- NaMgGaS3O12 (R3c, No. 161): r2SCAN shifted to the HSE06 gap long-wavelength index of refraction 1.57, electronic dielectric constant 2.45, n(589 nm) 1.58, birefringence Δn at long wavelengths 0.011, birefringence Δn at 589 nm 0.010, νd 79
- AmFrF6 (R-3, No. 148): r2SCAN shifted to the HSE06 gap long-wavelength index of refraction 1.59, electronic dielectric constant 2.53, n(589 nm) 1.61, birefringence Δn at long wavelengths 0.018, birefringence Δn at 589 nm 0.019, νd 41
- PuRb2F6 (P-3m1, No. 164): r2SCAN shifted to the HSE06 gap long-wavelength index of refraction 1.50, electronic dielectric constant 2.24, n(589 nm) 1.51, birefringence Δn at long wavelengths 0.038, birefringence Δn at 589 nm 0.041, νd 78
- PaCsF6 (R-3, No. 148): r2SCAN shifted to the HSE06 gap + spin-orbit coupling long-wavelength index of refraction 1.51, electronic dielectric constant 2.27, n(589 nm) 1.52, birefringence Δn at long wavelengths 0.021, birefringence Δn at 589 nm 0.021, νd 74